With HSE06 hybrid DFT, we obtain for Ru substituting for Hf (Ru(Hf)) in baddeleyite-type hafnia (net spin moment: 1 μB for charge -1, 0 μB for charge -2) a transition level ε(-/2-) measured from the VBM of 4.13 eV and a transition level ε(-/2-) measured down from the CBM of 1.59 eV.